amorphous InGaZnO4 with 6.9 OH groups/nm², surface In atom (bonded to 5 O; 1.4 Å below the surface's top heavy atom) by r²SCAN+rVV10 (remark: one small patch, and a learned potential made the glass; the surface is metastable, as it has a lower form) => smallest bond length d(In–O) 2.05 Å, longest In-O bond distance 2.23 Å
the gas-phase dissociative electron attachment e⁻ + HfHF3 → HfF3 + H⁻ by ωB97M-V//ωB97X-D3(BJ) (remark: not checked against measurements) => thermochemical reaction threshold ΔE(0 K) 2.69 eV
gas-phase reaction Ge(NMe2)2(OH)2 → Ge(NMe2)(OH)2 + NMe2 by PBE0-D3(BJ) => initial-state Ge-N bond length for the ligand that is lost 1.799 Å, total Wiberg-Mayer bond index to the leaving ligand 0.87, relaxed stretching force constant of the bond being broken 352 N/m, Bader charge of the leaving ligand in the reactant -0.52 e, vertical electronic dissociation energy (unrelaxed fragments) 332 kJ/mol
gas-phase reaction SiH3(NHiPr) → SiH3 + NHiPr by a collision-limit estimate on PBE0-D3(BJ) (remark: not checked against measurements) => upper-limit estimate of log10(k_∞ / s⁻¹) at T = 200 °C -23.6, upper-limit estimate of log10(k_∞ / s⁻¹) at T = 300 °C -16.2, upper-limit estimate of log10(k_∞ / s⁻¹) at T = 400 °C -10.9